DFT results

[r2SCAN] Rh8InSb2 (space group Immm, #71): ⟨V_Bader⟩(Rh) = 16.2 Å3, ⟨V_Bader⟩(In) = 13.5 Å3, ⟨V_Bader⟩(Sb) = 16.9 Å3
[r2SCAN] YIn2CrS6 (space group R3, #146): ⟨V_Bader⟩(Y) = 14.4 Å3, ⟨V_Bader⟩(In) = 16.0 Å3, ⟨V_Bader⟩(Cr) = 10.0 Å3, ⟨V_Bader⟩(S) = 26.8 Å3
[r²SCAN+rVV10] MgAl2Br8 (space group C2/c, #15): ⟨V_Bader⟩(Mg) = 6.0 Å3, ⟨V_Bader⟩(Al) = 5.3 Å3, ⟨V_Bader⟩(Br) = 39.4 Å3
[r²SCAN+rVV10] CePu3I8 (space group C2/m): ⟨V_Bader⟩(Ce) = 24.6 Å3, ⟨V_Bader⟩(Pu) = 25.0 Å3, ⟨V_Bader⟩(I) = 48.3 Å3
[r²SCAN+U] BaMnPuO6 (space group P-31c): ⟨V_Bader⟩(Ba) = 26.0 Å3, ⟨V_Bader⟩(Mn) = 6.8 Å3, ⟨V_Bader⟩(Pu) = 14.2 Å3, ⟨V_Bader⟩(O) = 15.5 Å3
[r2SCAN] La2YNi4Ga2 (space group C2/m, #12): ⟨V_Bader⟩(La) = 22.6 Å3, ⟨V_Bader⟩(Y) = 17.0 Å3, ⟨V_Bader⟩(Ni) = 17.6 Å3, ⟨V_Bader⟩(Ga) = 18.8 Å3
[r2SCAN] TlInO3 (space group R-3, #148): ⟨V_Bader⟩(Tl) = 16.1 Å3, ⟨V_Bader⟩(In) = 12.1 Å3, ⟨V_Bader⟩(O) = 13.2 Å3
[r²SCAN+U] Ba2Pu2O7 (space group Imma): ⟨V_Bader⟩(Ba) = 24.5 Å3, ⟨V_Bader⟩(Pu) = 15.0 Å3, ⟨V_Bader⟩(O) = 15.4 Å3
[r²SCAN+U+rVV10] TlCu2OsCl8 (space group P-1, #2): ⟨V_Bader⟩(Tl) = 31.3 Å3, ⟨V_Bader⟩(Cu) = 13.5 Å3, ⟨V_Bader⟩(Os) = 13.5 Å3, ⟨V_Bader⟩(Cl) = 27.0 Å3
[r2SCAN] Y3Pd3Zn8 (space group Immm): ⟨V_Bader⟩(Y) = 15.8 Å3, ⟨V_Bader⟩(Pd) = 20.5 Å3, ⟨V_Bader⟩(Zn) = 17.1 Å3
[r2SCAN] MnTa4C2S4 (space group P2/m, #10): ⟨V_Bader⟩(Mn) = 10.9 Å3, ⟨V_Bader⟩(Ta) = 11.7 Å3, ⟨V_Bader⟩(C) = 11.8 Å3, ⟨V_Bader⟩(S) = 21.9 Å3
[r2SCAN] YSc4Mg5 (space group P4/mmm, #123): ⟨V_Bader⟩(Y) = 23.4 Å3, ⟨V_Bader⟩(Sc) = 18.6 Å3, ⟨V_Bader⟩(Mg) = 28.8 Å3
[r2SCAN] AcBeThN3 (space group P2_1/m, #11): ⟨V_Bader⟩(Be) = 1.7 Å3, ⟨V_Bader⟩(Ac) = 22.7 Å3, ⟨V_Bader⟩(Th) = 19.9 Å3, ⟨V_Bader⟩(N) = 17.3 Å3
[r2SCAN] MnCrN2 (space group P63/mmc): ⟨V_Bader⟩(Mn) = 8.0 Å3, ⟨V_Bader⟩(Cr) = 7.7 Å3, ⟨V_Bader⟩(N) = 9.9 Å3
[r²SCAN+rVV10] LiCaBi (space group Pnma, #62): ⟨V_Bader⟩(Li) = 3.9 Å3, ⟨V_Bader⟩(Ca) = 15.9 Å3, ⟨V_Bader⟩(Bi) = 57.0 Å3
[r²SCAN+rVV10] BiIn3Se6 (space group P2_1/m, #11): ⟨V_Bader⟩(Bi) = 23.6 Å3, ⟨V_Bader⟩(In) = 18.1 Å3, ⟨V_Bader⟩(Se) = 31.6 Å3